First-principles data

r²SCAN+D4 gives Sc2SbI2 in R-3m a net spin moment of 0.00 μ_B/atom.
r²SCAN gives Ca2Pd2Ga in No. 15 a net spin moment of 0.00 μ_B/atom.
r²SCAN predicts that Nb2V2C3 in No. 12 has a net spin moment of 0.00 μ_B/atom.
r²SCAN gives Sc3S2 in No. 166 a net spin moment of 0.17 μ_B/atom.
r²SCAN predicts that Sm3Cu4Ge4 in No. 71 (remark: 4f moments left out) has a net spin moment of 0.00 μ_B/atom.
r²SCAN predicts that Li4Sm3Ge4 in No. 71 (remark: 4f moments left out) has a net spin moment of 0.00 μ_B/atom.
HSE06+D3 predicts that GeSiO3 in No. 148 has a net spin moment of 0.00 μ_B/atom.
r²SCAN+rVV10 predicts that ScZrBi in I4/mmm has a net spin moment of 0.00 μ_B/atom.
r²SCAN predicts that double perovskite tricalcium tungstate has a net spin moment of 0.00 μ_B/atom.
r²SCAN gives K3Ta2O7 in No. 139 (remark: the magnetic order is undecided) a net spin moment of 0.08 μ_B/atom.
r²SCAN+U+rVV10 predicts that Ca2(O2)3 in C2/m has a net spin moment of 0.00 μ_B/atom.
r²SCAN gives In2Te2S in No. 44 a net spin moment of 0.00 μ_B/atom.
r²SCAN gives Li3La7Fe2O16 in Cm a net spin moment of 0.00 μ_B/atom.
r²SCAN gives Mo3N2 in R-3m a net spin moment of 0.00 μ_B/atom.
r²SCAN predicts that InZr2Te4 in C2/m has a net spin moment of 0.00 μ_B/atom.
r²SCAN predicts that NbW4 in No. 166 has a net spin moment of 0.00 μ_B/atom.
r²SCAN predicts that Ti2GaSi3 in C2 has a net spin moment of 0.00 μ_B/atom.
r²SCAN+rVV10 gives In3Se4 in No. 215 a net spin moment of 0.00 μ_B/atom.
HSEsol gives K2CuNbSe4 in No. 70 a net spin moment of 0.00 μ_B/atom.
r²SCANh gives Mg3BN3 in P63/mmc a net spin moment of 0.00 μ_B/atom.
r²SCAN predicts that Sc3Sb2S in No. 164 has a net spin moment of 0.00 μ_B/atom.
r²SCAN gives SmAuGe in No. 186 (remark: 4f moments left out) a net spin moment of 0.00 μ_B/atom.
PBEsol gives gallium(III) telluride in No. 9 a net spin moment of 0.00 μ_B/atom.
r²SCAN+rVV10 predicts that Sc4Sb3 in I-43d has a net spin moment of 0.41 μ_B/atom.